Calculations on gaseous MoO2(OH)2⁺ (doublet, cation of: dihydroxodioxomolybdenum) with ωB97X-D3(BJ) yield a highest Hirshfeld spin population on one lone O on the central Mo of 0.90 and a Hirshfeld spin population on each hydroxo ligand of -0.01. Calculations on the point defect H_i in ZrN (space group Fm-3m) (most stable position, H coordination: 4 Zr + 4 N) with r2SCAN yield a shortest H-Zr distance of 1.96 Å, a shortest H-N distance of 2.12 Å and a distance of H from the nearest ideal N site of 1.99 Å. With r²SCAN + T-matrix and Boltzmann transport, we obtain for the point defect Na_Al in wurtzite AlN (space group P6_3mc) (charge state -2, free-carrier scattering neglected, directionally averaged) (remark: this method missed its lab check on dopants that give free carriers; the defect's scattering is probably a little low) a lattice thermal conductivity at 300 K (1e17 defects/cm³) of 344 W/(m K), a lattice thermal conductivity at 300 K (1e18 defects/cm³) of 339 W/(m K), a lattice thermal conductivity at 300 K (1e19 defects/cm³) of 299 W/(m K), a lattice thermal conductivity at 300 K (1e20 defects/cm³) of 177 W/(m K) and a lattice thermal conductivity at 300 K (1e21 defects/cm³) of 67.0 W/(m K). Calculations on an O atom (bonded to 3 Al at 1.81 to 2.02 Å; 4.3 Å from the defect's centre; 5.2 Å into the amorphous Al2O3 from the interface) at an O vacancy (charge +2; 5.1 Å into the amorphous Al2O3 from the interface) in a stack of a-Al2O3/a-InGaZn4O7 stack with HSE06 ΔSCF (remark: atoms' shifts narrowly missed their lab check; one small model of the interface; includes a wider rearrangement of the stack; includes this model's interface dipole) yield a core-level O 1s binding-energy shift (relative to the mean line inside the amorphous InGaZn4O7 without the defect) of 1.25 eV. With r2SCAN, we obtain for the v_Si-F_O complex in α-quartz SiO2 (space group P3_221) (charge +1, atom: O with 2 O at 1.42 to 1.49 Å, part of the defect) a Bader charge of O (ground state) of -0.04 e and a change in the Bader charge of O (from the perfect crystal) of 1.58 e. Calculations on the gas-phase reaction InCl(OiPr)2 → InCl(OiPr) + OiPr with CCSD(T)//PBE0-D3(BJ) (remark: not checked against measurements) yield a bond dissociation enthalpy at 298 K of 306.6 kJ/mol. Calculations on the etch step (*Si)2(*SiCl)SiCl → the surface without it + SiCl2(g) (SiCl2 leaving, with its neighbour's Cl) on Si(100)-(2×1), with one Cl on each dimer atom (1.18 nm² cell) with rev-vdW-DF2//r²SCAN+rVV10 (remark: not checked against measurements; for the first to leave a perfect terrace) yield a reaction energy (to the adsorbed products, before desorption) of 4.29 eV. With r²SCAN-D4//ωB97X-D3(BJ), we obtain for the MoO2(CH3)Br···Al(CH3)2Br product complex formed by gas-phase ligand exchange between MoO2Br2 and Al(CH3)3 (in the singlet electronic state) (remark: not checked against measurements) an enthalpy at 298 K relative to the separated reactants of -135.7 kJ/mol. With r2SCAN, we obtain for a freestanding 0.46 nm thick membrane with (112) surface orientation, made of Al3Ti (space group I4/mmm) (D022 structure, 2 atomic layers) (remark: magnetic here, unlike the bulk, perhaps spuriously; functionals differ widely on its moments) a largest atomic magnetic moment of 0.56 μB, a lowest atomic magnetic moment (negative if opposed to the largest) of -0.56 μB and a net sum of the atomic magnetic moments (per 8-atom cell) of 0.00 μB. Calculations on the gas-phase dissociation AlH3(NHMe2) → AlH3 + HNMe2 with CCSD(T)//ωB97X-D3(BJ) (remark: not checked against measurements) yield a bond dissociation energy at 0 K of 1.39 eV. Calculations on the point defect N_i in cubic GaP (ground-state configuration along the migration path) with r2SCAN (remark: not checked against measurements) yield a lowest principal value of the elastic dipole (positive if it expands the crystal) (charge 0) of -1.8 eV, a middle principal value of the elastic dipole (positive if it expands the crystal) (charge 0) of 6.6 eV and a highest principal value of the elastic dipole (positive if it expands the crystal) (charge 0) of 13.2 eV. With r2SCAN, we obtain for an O atom (bonded to 4 Zn; 3.91 Å from the defect) at an O vacancy (charge +2; the missing O was bonded to 4 Zn; nearest metals Zn at 2.0 Å, Zn at 2.1 Å, Zn at 2.2 Å, Zn at 2.8 Å and Zn at 3.3 Å) in a-In–Ga–Zn–O with cation ratio In:Ga:Zn = 1:1:4 (remark: such values missed their lab check; a learned potential made the glass; the sign means little, as η is near 1) a quadrupole coupling C_Q of ¹⁷O of -2.78 MHz and a field-gradient asymmetry η of 0.90. Calculations on the substitutional Ru-P pair (both on Cu sites) in Cu (space group Fm-3m) (supercell, N_sites = 108) with RPBE on rescaled r²SCAN geometries (remark: not checked against measurements; only an order of magnitude, with no vibrational entropy) yield a log10 of the equilibrium pairing constant (the pairs' concentration over the product of the lone atoms', all per host atom, in dilute solution at 100 °C) of 6.2 and a log10 of the equilibrium pairing constant (the pairs' concentration over the product of the lone atoms', all per host atom, in dilute solution at 400 °C) of 3.9. Calculations on the reaction CH2NH2* → CH2* + NH2* on Si-terminated IrSi(011) (axes b < a < c) with harmonic transition-state theory on rev-vdW-DF2 (remark: this method missed its lab check on barriers) yield a log10 of the forward rate constant in s⁻¹ (200 °C) of 6.8, a log10 of the forward rate constant in s⁻¹ (300 °C) of 8.0, a log10 of the forward rate constant in s⁻¹ (400 °C) of 8.8 and a log10 of the backward rate constant in s⁻¹ (300 °C, per site at unit coverages) of 2.3. With harmonic transition-state theory on optB88-vdW//rev-vdW-DF2, we obtain for the reaction MoOBr2* → MoOBr* + Br* on Mo(111) (remark: the same calculation in rev-vdW-DF2 missed its lab check on barriers; the saddle has no imaginary mode on a rigid slab) a log10 of the forward rate constant in s⁻¹ (200 °C) of 11.1, a log10 of the forward rate constant in s⁻¹ (300 °C) of 11.4, a log10 of the forward rate constant in s⁻¹ (400 °C) of 11.6 and a log10 of the backward rate constant in s⁻¹ (300 °C, per site at unit coverages) of 8.4. With RPBE//rev-vdW-DF2, we obtain for MoF adsorbed on Si-terminated Mo3Si(110) (remark: the same calculation in rev-vdW-DF2 missed its lab check) a formation energy (against Mo(s), HF(g) and H2(g)) of -0.42 eV. With harmonic transition-state theory on r²SCAN+rVV10//rev-vdW-DF2, we obtain for the reaction Sc(cyclo[CCHCHCHCH])Cp2* → ScCp2* + cyclo[CCHCHCHCH]* on Al/Sc-terminated Al3Sc(111) (remark: the same calculation in rev-vdW-DF2 missed its lab check on barriers; the surface itself rearranges) a log10 of the forward rate constant in s⁻¹ (200 °C) of 4.2, a log10 of the forward rate constant in s⁻¹ (300 °C) of 5.6, a log10 of the forward rate constant in s⁻¹ (400 °C) of 6.6 and a log10 of the backward rate constant in s⁻¹ (300 °C, per site at unit coverages) of 6.9. Calculations on the aqueous cleavage of the Hf-O bond of Hf(OH)3-OZr(OH)3 (a cluster model of doped or mixed HfO2) by H2O2 (keeping its O-O bond) (3 additional explicit waters, etchant concentration 1 mol/L, via initial coordination of the entering group to the metal) with ωB97M-V/SMD//B3LYP-D4 (remark: this method missed its lab check; the metal has fewer neighbors than in many solids, so may react far more easily than its film; the metal may hold too few waters; ωB97M-V's barriers on metals are below measured ones; forms with a further bridge, which can be much lower, were left out) yield a Gibbs energy barrier at 25 °C (largest rise from the reactants or any minimum reached first) of 57.1 kJ/mol and a log10 of the Eyring rate per bond in s⁻¹ (25 °C, 1 mol/L of etchant) of 2.8. With r²SCAN with semicore states, we obtain for a Ga atom (bonded to 6 O at 1.90 to 2.27 Å) in a-In–Ga–Zn–O with cation ratio In:Ga:Zn = 2:1:1 (pristine structure from quench run 3) (remark: such values missed their lab check; a learned potential made the glass) a quadrupole coupling C_Q of ⁷¹Ga of 10.7 MHz. Calculations on a Ga atom (with a share of the trapped electrons; neighbours O at 1.84, 1.87 and 1.90 Å; nearest metal In at 2.61 Å; 1.88 Å from the defect) at an O vacancy (charge 0; the missing O was bonded to 2 In and 1 Ga; nearest metals In at 1.5 Å, Ga at 1.9 Å, Zn at 3.0 Å, In at 3.1 Å and Ga at 3.4 Å) in a-InGaZnO4 at a low density of 4.75 g/cm³ with LAK ΔSCF on r²SCAN geometries (remark: not checked against measurements; a learned potential made the glass; includes a lasting rearrangement of the glass) yield a core-level Ga 2p binding-energy shift (relative to its element's mean in the defect-free film) of -0.53 eV. With transition-state theory on rev-vdW-DF2//r²SCAN+rVV10, we obtain for the reaction Hf(NEtMe)4 → Hf(NEtMe)3* + NEtMe* (Hf(NEtMe)4 = tetrakis(ethylmethylamido)hafnium) at a full inhibitor layer of butanal (bound by butanal → C4H7O* + ½ H2; 4.0 per nm²) on clean W(110) (1.48 nm² supercell, gas pressure 10 Pa) (remark: not checked against measurements; from a constrained structure, not a true saddle; the final products' energy is unknown; the inhibitors move aside, over an unknown barrier; with estimated vibrations) a log10 of the net rate per site in s⁻¹, ignoring competing reactions (150 °C) of -51.8, a log10 of the net rate per site in s⁻¹, ignoring competing reactions (250 °C) of -43.3 and a log10 of the net rate per site in s⁻¹, ignoring competing reactions (350 °C) of -37.4. With RPBE//r²SCAN+rVV10, we obtain for the etch step *ReBr2 + *Br → ReBr3(g) (the Re is an adatom, and takes Br from the terrace) on Re(0001) at a terrace loading of 3.8 Br/nm² (1.05 nm² supercell) (remark: not checked against measurements; other bonds change too) a reaction energy (to the adsorbed products, before desorption) of 0.90 eV. With r²SCAN + T-matrix and Boltzmann transport, we obtain for the point defect P_O in alpha-Al2O3 (neutral charge state, 1 unpaired electron, defect concentration 1 × 10²⁰ cm⁻³) (remark: this method missed its lab check; leaves out scattering by the defect's spin or reorientation) a mean phonon-defect scattering rate from the mass change alone (2 THz) of 0.022 ns⁻¹, a mean phonon-defect scattering rate from the mass change alone (3 THz) of 0.12 ns⁻¹, a mean phonon-defect scattering rate from the mass change alone (4 THz) of 0.41 ns⁻¹, a mean phonon-defect scattering rate from the mass change alone (6 THz) of 3.1 ns⁻¹, a mean phonon-defect scattering rate from the mass change alone (8 THz) of 11 ns⁻¹ and a mean phonon-defect scattering rate from the mass change alone (12 THz) of 26 ns⁻¹. Calculations on the polar dissociation of an isolated IrCl4 molecule to IrCl3⁺ and Cl⁻ by electron impact with CCSD(T)//ωB97X-D3(BJ) (remark: not checked against measurements; a ground state's spin is unsure) yield a thermochemical threshold energy at 0 K of 8.07 eV. With RPBE//rev-vdW-DF2, we obtain for the reaction 179/14 Ni2Si(s) + Ni(dmap)2(g) → 6/7 Ni31Si12(s) + 1/2 Si3N4(s) + SiO2(s) + 4 C(s) + 6 CH4(g) (dmap: 1-dimethylamino-2-propoxide) (remark: this method missed its lab check, putting depositions too far uphill) an electronic reaction energy of -9.22 eV, a reaction free energy with each gas at 1 bar (200 °C) of -12.95 eV, a reaction free energy with each gas at 1 bar (300 °C) of -13.61 eV and a reaction free energy with each gas at 1 bar (400 °C) of -14.25 eV. With PBEsol (partly with r²SCAN force constants) + T-matrix and Boltzmann transport, we obtain for the point defect Al_Si in β-Si3N4 (q = -1, defect density 1×10²⁰ cm⁻³, RTA at 300 K, without phonon-carrier scattering) (remark: the same calculation in r2SCAN missed its lab check on dopants that give free carriers; the defect's scattering is probably a little low; this method makes the pure crystal's conductivity far too high) a phonon frequency (below which 50% of the heat is carried) of 4.3 THz and a phonon mean free path (below which 50% of the heat is carried) of 240 nm. Calculations on the reaction O-H* + AlMe3 → O-AlMe2* + CH4 (first ligand exchange) on a-Ta2O5 with 4.7 OH/nm² (1.27 nm² supercell) with transition-state theory on HSE06-D3(BJ)//r²SCAN+rVV10 (remark: r2SCAN+rVV10 missed its lab check on barriers; one patch of a glass that a learned potential made) yield a log10 of the rate constant of crossing the barrier in s⁻¹ (from the adsorbed state, 100 °C) of 7.8, a log10 of the rate constant of crossing the barrier in s⁻¹ (from the adsorbed state, 200 °C) of 8.7, a log10 of the rate constant of crossing the barrier in s⁻¹ (from the adsorbed state, 300 °C) of 9.3 and a log10 of the rate constant of crossing the barrier in s⁻¹ (from the adsorbed state, 400 °C) of 9.8. With B2GP-PLYP-D3(BJ)//ωB97X-D3(BJ), we obtain for the reaction B(OH)3(g) + e⁻ → B(OH)2⁺(g) + OH⁻(g) + e⁻ (remark: not checked against measurements) a thermochemical threshold energy at 0 K of 11.24 eV. Calculations on a single Al adatom at an A step (with a square microfacet) of Al(111) with transition-state theory on RPBE with r²SCAN+rVV10's prefactor (remark: the same calculation in r2SCAN+rVV10 missed its lab check on barriers) yield a rate per path of descending the step by a hop (25 °C) of 2.6e+06 s⁻¹, a rate per path of descending the step by a hop (100 °C) of 4.6e+07 s⁻¹, a rate per path of descending the step by a hop (250 °C) of 1.2e+09 s⁻¹ and a rate per path of descending the step by a hop (400 °C) of 7.7e+09 s⁻¹. Calculations on ZrO2 (polar orthorhombic, No. 29) doped with Lu and Nb on 6.25% and 6.25% of the cation sites respectively (at zero stress, single quasirandom Zr28Lu2Nb2O64 supercell without domain walls, tensor axes: 1 long axis, 3 along P (P = 0 in fluorite)) with r2SCAN (remark: not checked against measurements) yield an elastic constant C44 of 84 GPa, an elastic constant C55 of 80 GPa and an elastic constant C66 of 118 GPa. With binary-encounter-Bethe (BEB) theory on Hartree-Fock orbitals with an ωB97M-V threshold, we obtain for gaseous MeNO2 (name: nitromethane) (remark: not checked against measurements) a total electron-impact ionization cross section at 12 eV of 0.0334 Å², a total electron-impact ionization cross section at 15 eV of 0.349 Å², a total electron-impact ionization cross section at 20 eV of 1.27 Å², a total electron-impact ionization cross section at 30 eV of 3.33 Å², a total electron-impact ionization cross section at 50 eV of 5.53 Å² and a total electron-impact ionization cross section at 70 eV of 6.33 Å². Calculations on BaCuN (space group C2/c) (crystal structure from r²SCAN, cell edges b, c, a in order of increasing length) with LAK + Boltzmann transport with a constant mean free path (remark: not checked against measurements; its Fermi surface is small, so slight doping could change this greatly; it has a gap, or nearly one, in some functional, so may be no metal) yield a transverse orbital magnetoresistance Δρ/ρ (averaged over three axes, with field times mean free path at 100 T nm) of 5.0 %, a transverse orbital magnetoresistance Δρ/ρ (averaged over three axes, with field times mean free path at 1000 T nm) of 230 %, a longitudinal orbital magnetoresistance Δρ/ρ (averaged over three axes, with field times mean free path at 100 T nm) of 0.83 % and a longitudinal orbital magnetoresistance Δρ/ρ (averaged over three axes, with field times mean free path at 1000 T nm) of 5.2 %.